breaking of the Al-O bond by H₃PO₄(aq) in aluminum silicate modeled as the cluster Al(OH)₂(H₂O)-OSi(OH)₃, 3 further explicit waters, etchant at 1 mol/L, a path on which the metal first binds the new group / ωB97M-V/SMD//B3LYP-D4 (remark: this method missed its lab check; includes the metal's uptake of water; the metal may hold too few waters; forms with a further bridge, which can be much lower, were left out) / ΔE_el of INT3 relative to the separated reactants, bond intact and a new non-water group on the metal -121.5 kJ mol⁻¹ / electronic energy of the product complex relative to the isolated reactants -119.7 kJ mol⁻¹
H₂O₂ cleavage of the Si–N bond in SiF₃–N(SiH₃)₂ (Si3N4 cluster model) in aqueous solution, without O–O bond scission, 3 further explicit waters, etchant at 1 mol/L, associative path / ωB97M-V/SMD//B3LYP-D4 (remark: this method missed its lab check) / IM3 adduct electronic energy (vs. free reactants) -52.3 kJ mol⁻¹ / electronic energy of the fourth transition state relative to the separated reactants (Si-O forms) -39.9 kJ/mol / electronic energy of the fourth intermediate (an adduct) with respect to the isolated reactants -49.1 kJ mol⁻¹ / electronic energy of the fifth transition state relative to the separated reactants (3 H transfers) -37.8 kJ/mol / electronic energy ΔE of intermediate 5 (adduct) with respect to the free reactants -62.7 kJ mol⁻¹ / electronic energy of the sixth transition state relative to the separated reactants (Si-N breaks and H transfer) -33.3 kJ/mol
wet-chemical scission of the titanium silicate model compound TiF₃–OSi(OH)₃ at its Ti–O bond by aqueous H₂O₂ along a pathway that conserves the O–O bond, 3 further explicit waters, etchant at 1 mol/L, a path on which the metal first binds the new group / ωB97M-V/SMD//B3LYP-D4 (remark: this method missed its lab check; includes the metal's uptake of water; the metal may hold too few waters; forms with a further bridge, which can be much lower, were left out) / ΔE_el of INT3 relative to the separated reactants, bond intact and a new non-water group on the metal -101.3 kJ mol⁻¹ / electronic energy change from the separated reactants to the fourth transition state (transfer of hydrogen) -76.9 kJ mol⁻¹ / electronic energy of the fourth intermediate relative to the separated reactants (with the bond whole and a new group other than water on the metal) -90.1 kJ/mol / electronic energy change from the separated reactants to the fifth transition state (titanium–oxygen bond cleavage) -86.6 kJ mol⁻¹ / electronic energy of the product complex relative to the isolated reactants -101.7 kJ mol⁻¹
reaction in which HF₂⁻, accompanied by NH₄⁺, splits the Si–N bond of the silicon nitride model fragment Si(NHSiH₃)F₂-NHSiH₃ in an aqueous medium, 3 further explicit waters, etchant at 1 mol/L, its parts already together, associative path / ωB97M-V/SMD//B3LYP-D4 (remark: this method missed its lab check) / IM3 adduct electronic energy (vs. free reactants) -113.9 kJ mol⁻¹ / electronic energy of the fourth intermediate (an adduct) with respect to the isolated reactants -115.2 kJ mol⁻¹ / relative electronic energy of TS4 (Si–N bond breaking, separated reactants set to zero) -93.4 kJ mol⁻¹ / electronic energy of the product complex relative to the isolated reactants -115.7 kJ mol⁻¹
Ta-O scission by HO₂⁻(aq) (no O-O scission in the anion, Ta₂O₅ modeled as the cluster TaO(OH)₂-OTaO(OH)₂), 3 further explicit waters, etchant at 1 mol/L, a path on which the metal first binds the new group / ωB97M-V/SMD//B3LYP-D4 (remark: this method missed its lab check; includes the metal's uptake of water; the metal may hold too few waters; forms with a further bridge, which can be much lower, were left out) / ΔE_el of INT3 relative to the separated reactants, bond intact and a new non-water group on the metal -257.4 kJ mol⁻¹ / ΔE_TS4 for 2-fold H transfer vs. separated reactants -180.2 kJ mol⁻¹ / electronic energy of the fourth intermediate relative to the separated reactants (with the bond whole and a new group other than water on the metal) -241.6 kJ/mol / electronic energy of the product complex relative to the isolated reactants -206.4 kJ mol⁻¹
hydrolytic cleavage of the silicon–oxygen bond of the SiO₂ model compound SiF₃-OSi(OSiH₃)₃ facilitated by aqueous H₃PO₄, 3 further explicit waters, etchant at 1 mol/L, associative path / ωB97M-V/SMD//B3LYP-D4 (remark: this method missed its lab check; a structure keeps a stray imaginary mode) / IM3 adduct electronic energy (vs. free reactants) -40.5 kJ mol⁻¹
NH₃-assisted Si(NH₂)F₂-NHSiH₃ + H2O reaction (aqueous Si–N cleavage, silicon nitride cluster model), 3 further explicit waters, etchant at 1 mol/L, associative path / ωB97M-V/SMD//B3LYP-D4 (remark: this method missed its lab check) / IM3 adduct electronic energy (vs. free reactants) -81.1 kJ mol⁻¹ / electronic energy change from the separated reactants to the fourth transition state (transfer of hydrogen) -78.6 kJ mol⁻¹ / electronic energy of the fourth intermediate (an adduct) with respect to the isolated reactants -92.3 kJ mol⁻¹ / electronic energy of transition state 5 (H transfer) vs. separated reactants -79.5 kJ mol⁻¹ / electronic energy ΔE of intermediate 5 (adduct) with respect to the free reactants -111.1 kJ mol⁻¹ / ZPE-uncorrected electronic energy of TS6 relative to separated reactants, Si-N breaking -93.3 kJ mol⁻¹
the aqueous cleavage of the Si-N bond of Si(OSiH3)(NH2)2-NHSiH3 (a cluster model of silicon oxynitride) by two HF, 3 further explicit waters, etchant at 1 mol/L, its parts already together, associative path / ωB97M-V/SMD//B3LYP-D4 (remark: this method missed its lab check) / IM3 adduct electronic energy (vs. free reactants) -155.6 kJ mol⁻¹ / ΔE_TS4 for 2-fold H transfer vs. separated reactants -118.3 kJ mol⁻¹ / electronic energy of the fourth intermediate (an adduct) with respect to the isolated reactants -153.0 kJ mol⁻¹ / electronic energy of the fifth transition state relative to the separated reactants (2 H transfers) -131.4 kJ/mol / electronic energy ΔE of intermediate 5 (adduct) with respect to the free reactants -186.0 kJ mol⁻¹ / ZPE-uncorrected electronic energy of TS6 relative to separated reactants, Si-N breaking -158.8 kJ mol⁻¹